DFT results

ωB97M-V/SMD//B3LYP-D4 gives the wet-etch step in which H3PO4 in water breaks the Si-O bond of the SiO2 cluster model Si(OSiH3)F2-OSiH3 (4 further explicit waters, etchant at 1 mol/L, associative path) (remark: this method missed its lab check; the change with temperature is unreliable) an overall free-energy barrier ΔG‡ (80 °C, largest climb from the reactants or any earlier minimum) of 67.2 kJ/mol, a log10 of the pseudo-first-order Eyring rate constant per bond in s⁻¹ at 80 °C and 1 mol/L etchant of 2.9, an overall free-energy barrier ΔG‡ (160 °C, largest climb from the reactants or any earlier minimum) of 83.9 kJ/mol and a log10 of the pseudo-first-order Eyring rate constant per bond in s⁻¹ at 160 °C and 1 mol/L etchant of 2.8. optB88-vdW//rev-vdW-DF2 gives the reaction HCOOH* → HCO* + OH* on Rh(211) precovered with 5.6 Cl per nm² (1.07 nm² cell) (remark: the same calculation in rev-vdW-DF2 missed its lab check on clean surfaces' barriers; the barrier may be too high, as the path starts above the reactants' lowest state; the layer rearranges into a higher form than its reference, and a lower one may exist) an activation barrier relative to the adsorbed reactant of 1.05 eV, a reverse barrier height, Eb,rev, from products at infinite separation on the surface of 0.72 eV, a transition-state energy relative to the gas-phase reactant of 0.39 eV and a ΔEa,app (covered − clean), with gas-phase reference states of 0.79 eV.